First-principles data

At the HSE06 level, N on O's site in Cu2O in Pn-3m (net spin 1 μB at charge 0 and 0 μB at charge -1) (remark: such energies were too low in their lab check) shows a vertical emission energy for radiative capture of an electron by the defect in charge state 0 of 1.30 eV, a vertical optical ionization energy, electron to the conduction band, initial charge state -1 of 1.46 eV, a vertical optical emission energy, defect to valence band, charge -1 before capture of 0.58 eV and a vertical absorption energy for exciting a valence band electron to the defect at charge 0 of 0.73 eV.
At the r²SCAN with HSE06 band edges level, Ti-site Gd (Gd(Ti)) in rhombohedral BaTiO3 (optimal growth conditions for doping, Gd at -7.72 eV and Ti at -8.9 eV on a chemical-potential scale where the pure elements are 0) (remark: the guest's 4f shell is frozen; not checked against measurements) shows a formation energy at the VBM for charge state +1 of 1.17 eV, a formation energy at the VBM for charge state -1 of 2.25 eV and an energy of defect formation with the Fermi level at the gap centre of 0.27 eV.
According to r2SCAN, Mo(Bi) Σ3 (112)/[1-10] symmetric tilt grain boundary, bcc Mo host with Bi at the boundary (segregation site: most open Mo, boundary area per solute atom = 0.73 nm²) (remark: this method missed its lab check) has an energy change on moving the solute from a substitutional site in bulk Mo to the segregation site of -0.47 eV.
According to rev-vdW-DF2//r²SCAN+rVV10, the reaction Ni(NMe2)* + Cl* + HNMe2(g) → Ni(NMe2)2* + HCl(g) at the added Ni atom (originally bonded to 4 Cl) on NiCl2(10-14) with a single NiCl2 unit added (cell area 1.44 nm²) (remark: not checked against measurements; its electronic state is in doubt) has a reaction energy for uptake of the ligand of 0.34 eV.
At the r2SCAN level, an O atom (bonded to 1 In and 3 Zn; 2.94 Å from the defect) at an O vacancy with one H 3.7 Å away (charge -1; as H on metal; the missing O was bonded to 2 In and 2 Zn; the metals nearest to the vacant site are Zn at 1.8 Å, In at 2.0 Å, Zn at 2.3 Å, In at 2.7 Å and In at 3.4 Å) in amorphous In-Ga-Zn-O (In:Ga:Zn = 5:1:6) (remark: such values missed their lab check; a learned potential made the glass; it may ionize in a larger cell; metals trap two of the electrons, and in HSE06 such forms are almost never as stable as charge +1) shows a ¹⁷O quadrupole coupling constant (C_Q) of -2.02 MHz and a η (EFG) of 0.80.
According to r2SCAN, an O atom (bonded to 2 In and 1 Ga; 3.85 Å from the defect) at an O vacancy (charge +2; the missing O was bonded to 4 In; nearest metals In at 2.0 Å, In at 2.6 Å, In at 2.6 Å, In at 2.7 Å and In at 3.6 Å) in amorphous In-Ga-Zn-O (In:Ga:Zn = 4:1:1) (remark: not checked against measurements; a learned potential made the glass; includes a lasting rearrangement of the glass; without the cell's charged background, about 0.2 eV higher per unit of positive charge; with the core hole its sign may differ) has an O 1s XPS binding energy shift (initial-state approximation) referenced to the mean of all O sites in the defect-free film of 0.41 eV and an O 1s binding energy shift without final-state effects, relative to the same atom in the absence of the defect of 0.13 eV.
According to r²SCAN+rVV10, Fe_3 cluster on the clean W-terminated WC(0001) surface (best structure from the search, no reaction with the substrate) (remark: this method missed its lab check) has an energy gain per atom on clustering of isolated adatoms (positive if clustering is favourable) of 0.16 eV, an energy required to detach a single atom from the cluster onto the bare surface as an isolated adatom of 0.41 eV, an E_form per atom (vs. bulk metal) of 0.41 eV and a mean adsorption energy per atom relative to free atoms (positive = exothermic) of 4.47 eV.
At the PBEsol ΔSCF on r²SCAN+rVV10 geometries level, a surface O atom (bonded to H and 3 Y; 0.5 Å below the adsorbate-free surface's top heavy atom) beside reacted HCOOH (split into CHO2 (on Y) and H (on O)) on fluorinated bixbyite-type Y2O3(111) with 3.1 F atoms/nm² in bridge sites (surface coverage 0.52 nm⁻²) (remark: its lab check passed, but had no case like this; other products may be lower) shows a binding energy E_b of the oxygen 1s level with respect to the vacuum level of the surface without adsorbates (calibrated to one measured line) of 536.71 eV and an E_B(O 1s) − E_B(substrate O 1s) of 2.49 eV.
According to HSE06, a B–C defect pair (B(Si)–C(Si)) in 3C-SiC (3C polytype, charge 0, spin 1/2, about Cs symmetry, nucleus: Si with 4 C at 1.88 to 1.92 Å, 4.32 Å from the atom with the most spin) has a Voronoi spin population of the atom of 0.010 electrons, a N_s↑ − N_s↓ in the atom's PAW sphere of 0.001 electrons, a local p-channel spin population (PAW-sphere projection) of 0.005 electrons and a N_d↑ − N_d↓ in the atom's PAW sphere of 0.001 electrons.
At the r²SCAN molecular dynamics level, a struck F lattice atom in AlF3 (α-AlF3 structure, struck atom bonded to 2 Al, 176-atom cell, T = 0 K, recoil about 3° from one bond vector, aimed at that neighbour, 3° off the nearest bond vector, 124° to the c axis, passing 0.1 Å from the Al atom 1.8 Å ahead, one 56.3 eV recoil run) (remark: the pseudopotentials are a few % off in the closest collision) shows a distance between the recoiling atom and its original site 30.42 fs into the recoil of 0.61 Å, a distance between the recoiling atom and its original site 45.33 fs into the recoil of 0.86 Å, a distance between the recoiling atom and its original site 68.13 fs into the recoil of 0.90 Å, a distance between the recoiling atom and its original site 102.16 fs into the recoil of 0.17 Å, a distance between the recoiling atom and its original site 151.21 fs into the recoil of 0.41 Å and a distance between the recoiling atom and its original site 227.48 fs into the recoil of 0.25 Å.
At the transition-state theory on r²SCAN+rVV10 level, an isolated Ti adatom on Cu(111) under 3% biaxial tensile strain (remark: not checked against measurements; only a scale, as the barrier is under 3 kT) shows a jump rate per path along the easiest diffusion direction at 25 °C of 1.2e+12 s⁻¹, a jump rate per path along the easiest diffusion direction at 100 °C of 1.3e+12 s⁻¹, a jump rate per path along the easiest diffusion direction at 250 °C of 1.4e+12 s⁻¹ and a jump rate per path along the easiest diffusion direction at 400 °C of 1.5e+12 s⁻¹.
According to r2SCAN, Y,Mo-codoped polar orthorhombic Hf0.5Zr0.5O2 (Pca2₁) with 12.5% Y and 6.25% Mo on the cation sites (fully relaxed, one Hf13Zr13Y4Mo2O64 SQS, lowest unconstrained polarization switching pathway found for 32 f.u.) (remark: not checked against measurements; the saddle is unconfirmed) has a polarization reversal barrier of 14.7 meV per formula unit.
According to r2SCAN, an O atom (bonded to 3 In and 1 Zn; 3.53 Å from the defect) at an O vacancy holding two H (charge 0; as two H on metals; the missing O was bonded to 1 In, 1 Ga and 1 Zn; nearest metals Ga at 1.7 Å, Zn at 2.0 Å, In at 2.6 Å, Zn at 3.0 Å and In at 3.6 Å) in low-density a-InGaZnO4 (ρ = 5.24 g/cm³) (remark: such values missed their lab check; a learned potential made the glass; includes a lasting rearrangement of the glass) has a ¹⁷O quadrupole coupling constant (C_Q) of -2.40 MHz and a η (EFG) of 0.79.
According to ωB97M-V/SMD//B3LYP-D4, the first intermediate in the aqueous cleavage of the Si-Ge bond of SiH2(GeH3)-GeH3 (a cluster model of SiGe) by F⁻ (1 further explicit water, etchant at 1 mol/L, associative path; at this point: adduct) has a Si–Ge(leaving group) Wiberg bond index of 0.95, an intrinsic atomic orbital partial charge on the central silicon atom of 0.63 e, a charge of the departing Ge atom in the intrinsic atomic orbital basis of 0.16 e and a Si-F Wiberg bond order (new bond) of 0.33.
According to HSE06 on r²SCAN geometries, Ge (Fd-3m) doped with 1.56 at.% substitutional V (6.8×10²⁰ cm⁻³) (periodic dopants in the neutral charge state, undoped r2SCAN lattice vectors, spin-orbit effects omitted, bottom of the conduction band taken at L) (remark: not checked against measurements) has a mean energy of the second-lowest majority-spin V d level in the conduction band relative to the VBM of 1.17 eV, a lowest energy of the second-lowest majority-spin V d-like level lying in the conduction band, measured from the valence-band maximum of 1.17 eV, a top of the second-lowest majority-spin V d-derived conduction-band level, measured from the valence band maximum of 1.17 eV, a filling of the second majority-spin V d level counted up from the lowest, in the conduction band of 0.0 % and a fraction of the second-lowest majority-spin V d conduction-band state localized on V of 28 %.
At the r2SCAN level, niobium interstitial in amorphous Ru37Ta37N26 (largest interstitial voids as initial sites, relaxed, arithmetic mean over sites) (remark: a learned potential made the glass) shows a net atomic charge of Nb at its resting site from Bader analysis of 1.58 e, a Nb Bader volume at the local minimum of 12.2 Å³, a magnetic moment of Nb at rest of 0 μ_B and a nearest-neighbor distance of Nb in the relaxed structure of 2.07 Å.